Simulation summary

Crystal, System, Method, As-As distance at the transition state (a bond that the reaction forms) [Å], H-As distance at the transition state (a bond that the reaction forms) [Å], As-H distance at the transition state (a bond that the reaction breaks) [Å], Lower bound on the transition state's imaginary frequency [cm-1]
bare (111)B face of InAs reconstructed with 2×2 periodicity, "reaction AsH2C(CH3)3(g) → AsHC(CH3)3* + H* (dissociative adsorption) at two atoms of one trimer (bare As and bare As), cell cross-section 1.92 nm² parallel to the surface", r2SCAN+rVV10, 2.85, 1.56, 2.41, 414